First-principles data

With PET-MAD-S 1.6 (machine-learned potential), we obtain for Ti₃HfSi₂C₆ in P3m1, no. 156 a formation energy of -0.27 eV per atom.

With DFT (r2SCAN), we obtain for MnTiO3 in Pnma (remark: not the ground state) a formation energy of -2.82 eV per atom. Experiment gives MnTiO3 (R-3) a formation enthalpy of -1355.6 kJ/mol (298 K).

With hybrid DFT (HSE06), we obtain for CoRh6Ag in P4/mmm (remark: not the ground state; doubtful: it includes the strain energy of another functional's geometry) a formation energy of 0.10 eV per atom.

With PET-OMAD-S (machine-learned potential), we obtain for Al₂Ga₅As₃Sb₄ in R3m, no. 160 a formation energy of -0.18 eV per atom.

Calculations on BiAuO₂ in P6₃/mmc, no. 194 with DFT (PBEsol) yield a formation energy of -0.73 eV per atom.

With DFT (r2SCAN), we obtain for FeCo4Pt6Cu in Pmm2 (remark: doubtful: it includes the strain energy of another functional's geometry) a formation energy of -0.18 eV per atom.

Calculations on Mg₂CuPt₂MnTi₂ in P4̄m2, no. 115 with DFT (PBEsol) yield a formation energy of -0.48 eV per atom.

Calculations on Pd₂S₃ in R3̄, no. 148 with LAK (remark: doubtful: it includes the strain energy of another functional's geometry) yield a formation energy of -0.22 eV per atom.

Calculations on Al₃In₂As₃P₂ in Imm2, no. 44 with OFR2 (remark: doubtful: it includes the strain energy of another functional's geometry) yield a formation energy of -0.46 eV per atom.

Calculations on Mo₅Cr₃ in Im3̄m, no. 229 with SevenNet-l3i5 (machine-learned potential) yield a formation energy of 0.06 eV per atom.

Calculations on Zn₄N₂Se in Cmcm, no. 63 with PET-OMat-S (machine-learned potential) yield a formation energy of 0.07 eV per atom.

Calculations on Al₃In₂P₃S₃ in Pmm2, no. 25 with AM05 (remark: doubtful: it includes the strain energy of another functional's geometry) yield a formation energy of -0.55 eV per atom.